| formula | system | theory | remark | dissociation energy at 0 K [eV] |
|---|---|---|---|---|
| GaH2 + PH3⁺ product channel in the gas-phase dissociation of GaH2(PH3)⁺ | - | ωB97M-V//ωB97X-D3(BJ) | not checked against measurements | 4.35 |
| removal of one neutral fluorine atom from gaseous ReF5⁻ to leave ReF4⁻ | - | ωB97M-V//ωB97X-D3(BJ) | not checked against measurements; a ground state's spin is unsure | 4.28 |
| I loss from GaHI⁺ to give GaH⁺ in the gas phase | - | ωB97M-V//ωB97X-D3(BJ) | not checked against measurements | 2.85 |
| Cl⁺ elimination from SnHCl2⁺ in vacuum to yield SnHCl | - | ωB97M-V//ωB97X-D3(BJ) | not checked against measurements | 7.23 |
| gas-phase dissociation SiMe(NMe2)2⁺ → Si(NMe2)2 + CH3⁺ | - | ωB97M-V//ωB97X-D3(BJ) | not checked against measurements | 6.38 |
| Br⁺ elimination from HfOBr⁺ in vacuum to yield HfO | - | ωB97M-V//ωB97X-D3(BJ) | not checked against measurements | 7.57 |
| the gas-phase dissociation CF3CF=CH2⁻ → CF3CFCH + H⁻ | parent molecule: 2,3,3,3-tetrafluoropropene | ωB97M-V//ωB97X-D3(BJ) | not checked against measurements; the ion is at best metastable | 3.78 |
| gas-phase dissociation Zn(OH)(Me-amd)⁺ → Zn(Me-amd)⁺ + OH | Me-amd: N,N'-dimethylacetamidinato | ωB97M-V//ωB97X-D3(BJ) | not checked against measurements | 3.16 |
| the gas-phase dissociation SiF3(NiPr2)⁺ → SiF2(NiPr2) + F⁺ | - | ωB97M-V//ωB97X-D3(BJ) | not checked against measurements | 15.97 |
| SnCl + NH2⁺ product channel in the gas-phase dissociation of SnCl(NH2)⁺ | - | ωB97M-V//ωB97X-D3(BJ) | not checked against measurements | 5.32 |
| gas-phase dissociation AsMe⁻ → As⁻ + CH3 | - | ωB97M-V//ωB97X-D3(BJ) | not checked against measurements | 2.33 |
| gas-phase dissociation SnMe3(OCH2CF3)⁻ → SnMe2(OCH2CF3)⁻ + CH3 | - | ωB97M-V//ωB97X-D3(BJ) | not checked against measurements; the ion is at best metastable; a dipole-bound anion wouldn't show in this basis | 0.66 |
| gas-phase dissociation GeCl3(dmae)⁺ (rearranged) → GeCl3 + dmae⁺ (rearranged) | dmae: 2-dimethylaminoethoxo | ωB97M-V//ωB97X-D3(BJ) | not checked against measurements | 0.80 |
| gas-phase dissociation Ta(iPr)Cl4⁺ → TaCl4 + iPr⁺ | - | ωB97M-V//ωB97X-D3(BJ) | not checked against measurements | 0.82 |
| the gas-phase dissociation SbMe2(NHMe)⁺ → SbMe2⁺ + NHMe | - | ωB97M-V//ωB97X-D3(BJ) | not checked against measurements | 2.37 |
| gas-phase dissociation Sn(O)Me⁻ → SnO⁻ + CH3 | - | ωB97M-V//ωB97X-D3(BJ) | not checked against measurements | 2.21 |